Relaxed structures from a DFT study of Ge on In's site next to Si on In's site in In2O3 (Ia-3)

They can include metastable forms, forms that only their symmetry keeps from distorting, and reference structures, such as a clean host or a free molecule. Many lattices were held, and may come from another functional. Learned potentials proposed many of the starting structures, and made any amorphous part.

A supercell with the defect (1 Ge, 30 In, 48 O and 1 Si atoms, charge +2), relaxed in r2SCAN:
80
Lattice="0 10.157 0 0 0 -10.157 -10.157 0 0" pbc="T T T"
In -7.647 2.902 -10.151
In -7.607 7.954 -10.152
In -5.073 10.124 -10.118
Ge -2.431 7.44 -10.001
O -6.518 1.346 -9.188
O -3.601 3.777 -9.205
O -8.755 6.435 -9.198
O -1.529 8.799 -9.167
O -3.887 6.684 -9.035
O -0.998 1.44 -8.86
O -9.269 3.71 -8.874
O -6.386 4.142 -8.76
O -1.393 6.167 -8.765
O -6.056 8.715 -8.801
O -3.749 0.993 -8.732
O -8.854 9.197 -8.727
In -5.094 2.553 -7.952
In -10.126 7.627 -7.914
In -7.28 0.007 -7.611
In -2.233 0.015 -7.584
In -7.965 5.085 -7.644
In -2.832 5.092 -7.628
In -10.141 2.536 -7.294
In -5.061 7.643 -7.284
O -8.825 0.96 -6.518
O -1.307 4.137 -6.538
O -6.393 6.071 -6.547
O -3.745 9.176 -6.462
O -6.034 1.431 -6.414
O -4.082 3.676 -6.402
O -9.211 6.466 -6.368
O -1.004 8.674 -6.381
O -1.41 1.306 -6.077
O -8.672 3.727 -6.086
O -3.625 6.417 -6.08
O -6.51 8.823 -6.035
In -5.085 0.005 -5.064
In -7.604 2.181 -5.084
In -2.496 2.859 -5.099
In -5.084 5.083 -5.097
In -7.636 7.285 -5.069
In -10.138 10.12 -5.083
In -10.124 4.992 -5.03
In -2.574 7.916 -5.016
O -3.645 1.368 -4.093
O -6.44 3.734 -4.103
O -8.77 8.768 -4.069
O -0.863 3.48 -3.922
O -9.146 1.364 -3.752
O -6.063 6.488 -3.747
O -4.107 8.745 -3.679
O -6.405 0.96 -3.642
O -8.911 6.055 -3.591
O -1.735 6.13 -3.602
O -1.354 9.084 -3.64
O -3.567 4.162 -3.542
In -5.075 2.505 -2.864
In -0.074 7.586 -2.76
Si -2.55 5.075 -2.551
In -7.281 5.076 -2.536
In -7.939 10.134 -2.539
In -2.856 10.139 -2.529
In -10.141 2.574 -2.298
In -5.036 7.577 -2.183
O -3.681 5.894 -1.641
O -1.344 1.085 -1.442
O -1.715 4.114 -1.423
O -8.903 4.159 -1.425
O -6.36 9.162 -1.411
O -4.107 1.332 -1.333
O -6.056 3.641 -1.349
O -9.17 8.75 -1.317
O -8.743 1.379 -1.001
O -6.439 6.404 -0.957
O -1.158 6.875 -1.024
O -3.506 8.614 -0.853
In -5.01 5.073 -0.053
In -0.089 5.184 -0.071
In -10.139 0.043 -0.007
In -2.569 2.219 -0.041

A supercell with the defect (1 Ge, 30 In, 48 O and 1 Si atoms, charge +2), relaxed in HSE06:
80
Lattice="0 10.157 0 0 0 -10.157 -10.157 0 0" pbc="T T T"
In -7.648 2.902 -10.153
In -7.608 7.95 -10.153
In -5.087 10.127 -10.116
Ge -2.434 7.45 -10
O -6.524 1.345 -9.178
O -3.595 3.773 -9.203
O -8.75 6.435 -9.193
O -1.537 8.793 -9.156
O -3.866 6.678 -9.044
O -1.005 1.433 -8.859
O -9.26 3.711 -8.874
O -6.38 4.136 -8.767
O -1.376 6.158 -8.755
O -6.061 8.712 -8.801
O -3.759 0.99 -8.727
O -8.86 9.189 -8.726
In -5.095 2.554 -7.947
In -10.128 7.62 -7.909
In -7.288 0.008 -7.609
In -2.238 0.013 -7.58
In -7.956 5.085 -7.649
In -2.819 5.09 -7.629
In -10.14 2.537 -7.3
In -5.063 7.65 -7.283
O -6.386 6.079 -6.556
O -8.829 0.967 -6.52
O -1.3 4.127 -6.538
O -3.752 9.178 -6.455
O -6.042 1.433 -6.412
O -4.073 3.683 -6.404
O -9.198 6.46 -6.368
O -1.009 8.669 -6.378
O -1.411 1.303 -6.084
O -8.66 3.725 -6.094
O -3.621 6.423 -6.089
O -6.515 8.828 -6.039
In -5.091 0.011 -5.061
In -7.603 2.182 -5.082
In -2.488 2.861 -5.095
In -5.085 5.087 -5.107
In -7.639 7.29 -5.068
In -10.14 10.121 -5.086
In -10.104 4.979 -5.034
In -2.583 7.926 -5.018
O -3.646 1.372 -4.087
O -6.43 3.737 -4.1
O -8.778 8.77 -4.069
O -0.843 3.475 -3.932
O -9.141 1.359 -3.754
O -6.071 6.488 -3.754
O -4.107 8.752 -3.674
O -6.406 0.967 -3.638
O -8.914 6.062 -3.588
O -1.734 6.133 -3.59
O -1.36 9.086 -3.641
O -3.556 4.157 -3.548
In -5.074 2.506 -2.864
In -0.084 7.589 -2.759
Si -2.55 5.076 -2.551
In -7.28 5.078 -2.538
In -7.944 10.133 -2.54
In -2.858 10.143 -2.529
In -10.141 2.573 -2.301
In -5.038 7.576 -2.185
O -3.698 5.885 -1.656
O -1.347 1.09 -1.438
O -6.061 3.637 -1.352
O -1.711 4.122 -1.429
O -8.904 4.157 -1.424
O -6.367 9.155 -1.407
O -4.106 1.324 -1.33
O -9.173 8.752 -1.317
O -8.747 1.38 -1.004
O -6.433 6.402 -0.964
O -1.168 6.879 -1.011
O -3.512 8.612 -0.85
In -5.004 5.064 -0.062
In -0.085 5.19 -0.068
In -10.136 0.046 -0.004
In -2.579 2.201 -0.03

A supercell with the defect (1 Ge, 30 In, 48 O and 1 Si atoms, charge +2), relaxed in PBEsol:
80
Lattice="0 10.157 0 0 0 -10.157 -10.157 0 0" pbc="T T T"
In -7.646 2.903 -10.152
In -7.606 7.953 -10.155
In -5.075 10.122 -10.12
Ge -2.435 7.413 -10.025
O -6.519 1.345 -9.187
O -3.607 3.767 -9.197
O -8.755 6.433 -9.197
O -1.528 8.784 -9.177
O -3.898 6.67 -9.029
O -1.005 1.431 -8.854
O -9.267 3.709 -8.87
O -6.389 4.141 -8.763
O -1.397 6.153 -8.777
O -6.059 8.715 -8.802
O -3.751 0.989 -8.735
O -8.854 9.193 -8.732
In -5.096 2.552 -7.955
In -10.133 7.624 -7.925
In -7.282 0.007 -7.613
In -2.233 0.009 -7.588
In -7.967 5.085 -7.642
In -2.837 5.091 -7.628
In -10.145 2.537 -7.294
In -5.062 7.643 -7.284
O -8.826 0.965 -6.518
O -1.312 4.133 -6.528
O -6.397 6.074 -6.544
O -3.746 9.176 -6.456
O -6.039 1.43 -6.416
O -4.084 3.681 -6.403
O -9.215 6.464 -6.373
O -1.009 8.676 -6.389
O -1.409 1.313 -6.076
O -8.687 3.729 -6.077
O -3.627 6.419 -6.081
O -6.511 8.823 -6.04
In -5.089 0.007 -5.064
In -7.605 2.184 -5.085
In -2.504 2.864 -5.099
In -5.083 5.087 -5.096
In -7.639 7.286 -5.071
In -10.141 10.122 -5.089
In -10.132 5.003 -5.028
In -2.575 7.92 -5.017
O -3.65 1.371 -4.091
O -6.438 3.735 -4.102
O -8.774 8.777 -4.071
O -0.928 3.552 -3.86
O -9.159 1.38 -3.757
O -6.062 6.489 -3.746
O -4.107 8.751 -3.679
O -6.412 0.967 -3.644
O -8.902 6.064 -3.597
O -1.714 6.151 -3.621
O -1.354 9.096 -3.647
O -3.577 4.17 -3.536
In -5.075 2.51 -2.864
In -0.069 7.595 -2.77
Si -2.504 5.06 -2.558
In -7.276 5.078 -2.538
In -7.944 10.141 -2.538
In -2.858 10.141 -2.53
In -10.147 2.577 -2.292
In -5.027 7.571 -2.182
O -3.637 5.902 -1.621
O -1.344 1.08 -1.439
O -1.695 4.096 -1.385
O -8.894 4.155 -1.425
O -6.362 9.157 -1.412
O -4.106 1.33 -1.335
O -6.055 3.643 -1.349
O -9.169 8.756 -1.321
O -8.75 1.381 -1.003
O -6.43 6.404 -0.962
O -1.139 6.854 -1.043
O -3.511 8.612 -0.86
In -5.003 5.069 -0.056
In -0.082 5.175 -0.071
In -10.144 0.039 -0.007
In -2.57 2.215 -0.039

A supercell with the defect (1 Ge, 30 In, 48 O and 1 Si atoms, charge +2), relaxed in RPBE:
80
Lattice="0 10.157 0 0 0 -10.157 -10.157 0 0" pbc="T T T"
In -7.606 7.954 -10.155
In -7.646 2.907 -10.148
In -5.069 10.123 -10.122
Ge -2.441 7.416 -10.031
O -6.526 1.341 -9.195
O -3.595 3.778 -9.199
O -8.75 6.425 -9.204
O -1.535 8.792 -9.183
O -3.91 6.686 -9.033
O -1 1.449 -8.861
O -9.277 3.701 -8.877
O -6.384 4.149 -8.751
O -1.399 6.15 -8.772
O -6.054 8.705 -8.809
O -3.75 0.991 -8.73
O -8.859 9.199 -8.72
In -5.094 2.552 -7.958
In -10.134 7.622 -7.928
In -7.277 0.006 -7.614
In -2.233 0.01 -7.59
In -7.972 5.085 -7.641
In -2.839 5.089 -7.627
In -10.143 2.538 -7.291
In -5.057 7.638 -7.288
O -6.391 6.067 -6.555
O -8.829 0.96 -6.529
O -1.305 4.14 -6.536
O -3.746 9.174 -6.468
O -6.031 1.439 -6.411
O -4.089 3.667 -6.396
O -9.225 6.474 -6.365
O -1.007 8.66 -6.382
O -1.416 1.306 -6.07
O -8.68 3.738 -6.067
O -3.615 6.407 -6.075
O -6.518 8.825 -6.038
In -5.085 0.003 -5.065
In -7.605 2.183 -5.085
In -2.506 2.862 -5.1
In -5.083 5.085 -5.093
In -7.637 7.283 -5.074
In -10.139 10.117 -5.09
In -10.145 5.011 -5.02
In -2.566 7.908 -5.011
O -3.638 1.363 -4.094
O -6.451 3.739 -4.103
O -8.76 8.78 -4.073
O -0.936 3.549 -3.852
O -9.163 1.388 -3.764
O -6.057 6.499 -3.751
O -4.108 8.738 -3.688
O -6.405 0.962 -3.635
O -8.906 6.059 -3.584
O -1.724 6.142 -3.628
O -1.345 9.099 -3.637
O -3.589 4.171 -3.524
In -5.073 2.51 -2.864
In -0.064 7.593 -2.77
Si -2.511 5.058 -2.556
In -7.277 5.076 -2.537
In -7.941 10.141 -2.537
In -2.858 10.138 -2.529
In -10.143 2.574 -2.29
In -5.03 7.572 -2.183
O -3.631 5.911 -1.619
O -1.336 1.072 -1.452
O -1.713 4.092 -1.378
O -8.9 4.16 -1.434
O -6.355 9.163 -1.425
O -4.106 1.346 -1.33
O -6.049 3.636 -1.34
O -9.17 8.746 -1.315
O -8.736 1.376 -0.999
O -6.442 6.4 -0.957
O -1.14 6.858 -1.048
O -3.506 8.626 -0.865
In -5.003 5.074 -0.051
In -0.091 5.17 -0.074
In -10.145 0.039 -0.006
In -2.558 2.232 -0.05
